Computed values

| Formula | Symmetry | Case | Method | Remark | Result |
|---|---|---|---|---|---|
| monoclinic ScSb5Se3Te6 | Cm, no. 8 | - | r2SCAN+D3(BJ) | - | reciprocal of the direction-averaged inverse hole effective mass 0.295 mₑ |
| monoclinic Bi5SbTe8S | Cm, no. 8 | - | r2SCAN+D3(BJ) | - | reciprocal of the direction-averaged inverse hole effective mass 0.396 mₑ; mixing enthalpy with respect to Cm Bi5SbTe9 and Cm Bi5SbS9 12.24 meV/atom |
| rhombohedral calcium lanthanum zirconium oxide (CaLa2ZrO6) | R-3, no. 148 | - | r²SCAN | - | reciprocal of the direction-averaged inverse hole effective mass 2.010 mₑ |
| rhombohedral Cs4BeAsP | R3m, no. 160 | - | r²SCAN | - | reciprocal of the direction-averaged inverse hole effective mass 1.305 mₑ; Voigt–Reuss–Hill shear modulus 6.40 GPa; E_VRH 16.75 GPa; mixing enthalpy with respect to R-3m Cs4BeP2 and R-3m Cs4BeAs2 0.307 meV/atom; VRH Poisson's ratio 0.308; polycrystalline longitudinal sound velocity 2.517 km s⁻¹ |
| rhombohedral lutetium oxybromide | R-3m, no. 166 | 2D slab, N = 2 layers | r2SCAN+D3(BJ) | - | reciprocal of the direction-averaged inverse hole effective mass 1.296 mₑ |
| YPSe4 | P-1 | sheet, 1 layer | r2SCAN+D3(BJ) | - | reciprocal of the direction-averaged inverse hole effective mass 1.085 mₑ |
| monoclinic Na4Zn2TiSnS2Se6 | Cm, no. 8 | - | r²SCAN | doubtful | reciprocal of the direction-averaged inverse hole effective mass 1.041 mₑ |
| monoclinic Cs2Ga2As2O | C2/m, no. 12 | - | r²SCAN | doubtful | reciprocal of the direction-averaged inverse hole effective mass 1.580 mₑ |
| KLaSSe | R3m | - | PBEsol | - | reciprocal of the direction-averaged inverse hole effective mass 0.717 mₑ; Voigt–Reuss–Hill shear modulus 22.02 GPa; E_VRH 55.15 GPa; elastic constant C11 77.15 GPa; elastic constant C12 23.69 GPa |
| In2GaP2Sb | Cm | - | r2SCAN+SOC | doubtful: the gap is so narrow that the bands may be inverted | reciprocal of the direction-averaged inverse hole effective mass 0.081 mₑ |
| C7NH3Se | P1 | - | rVV10 | doubtful | reciprocal of the direction-averaged inverse hole effective mass 0.585 mₑ |
| monoclinic Cu3AgSb4S8 | Pm, no. 6 | - | HSE06 | - | reciprocal of the direction-averaged inverse hole effective mass 1.821 mₑ; mixing enthalpy with respect to Pnma CuSbS2 and Pnma AgSbS2 4.227 meV/atom |
| tetragonal ordered PbS0.2Se0.4Te0.4 | I4mm, no. 107 | - | GAM | - | reciprocal of the direction-averaged inverse hole effective mass 0.298 mₑ |
| monoclinic thallium hexafluoroantimonate | C2/m, no. 12 | - | HSE12s | doubtful | reciprocal of the direction-averaged inverse hole effective mass 2.499 mₑ |
| monoclinic lanthanum orthoantimonate | C2/c, no. 15 | - | r2SCAN+D4 | doubtful | reciprocal of the direction-averaged inverse hole effective mass 1.945 mₑ |
| tetragonal Na2CdSiS4 | I-42m, no. 121 | - | r²SCAN | - | reciprocal of the direction-averaged inverse hole effective mass 1.138 mₑ |
| AgInSTe | Cc | - | MS1 | - | reciprocal of the direction-averaged inverse hole effective mass 0.195 mₑ |
| In7GaSe5S3 | Pm | - | r2SCAN+D3(BJ) | - | reciprocal of the direction-averaged inverse hole effective mass 0.284 mₑ |
| monoclinic Ba4AgAuO4F2 | C2/m, no. 12 | - | PBEsol | doubtful | reciprocal of the direction-averaged inverse hole effective mass 5.635 mₑ |
| monoclinic PbGe2F6 | C2/m, no. 12 | - | r2SCAN+rVV10 | - | reciprocal of the direction-averaged inverse hole effective mass 1.411 mₑ |
| BaSrSbCl | R3m | - | rev-vdW-DF2 | - | reciprocal of the direction-averaged inverse hole effective mass 0.521 mₑ |
| trigonal Zn6TeS5 | P31m, no. 157 | - | r²SCAN | - | reciprocal of the direction-averaged inverse hole effective mass 0.445 mₑ; mixing enthalpy with respect to P63mc ZnTe and P63mc ZnS 28.27 meV/atom |
| Li5CuSb2S8 | P1 | - | r²SCAN | doubtful | reciprocal of the direction-averaged inverse hole effective mass 1.409 mₑ |
| monoclinic CsTaAs2O8 | C2/m, no. 12 | - | r²SCAN | doubtful: two programs disagree under PBEsol | reciprocal of the direction-averaged inverse hole effective mass 4.214 mₑ |